First-principles data

AsSb2Se4 (#166)
functional: r2SCAN+rVV10
density of states N(E) averaged over approximately E_F ± 0.2 eV: 0.397 states/eV per atom

Cs3K2AgSb2 (#166)
functional: DFT-r2SCAN
volume: 41.9 A^3/atom

NiAl2Se4 (C2/m), on the lattice of NiCo2Se4
functional: PBEsol+DMFT
largest screened d-shell local moment in the paramagnetic phase: 0.368 Bohr magnetons
max. d-shell μ_inst: 1.070 Bohr magnetons
quasiparticle mass enhancement: 1.571

Cs2Sr2PAs (#99), under biaxial strain of -2.25% in the (001) plane
functional: PET-OMAD-S (machine-learned potential)
strain-induced change in total energy: 4.203 meV atom⁻¹
average in-plane stress (σ_xx + σ_yy)/2 (tensile > 0): -0.793 GPa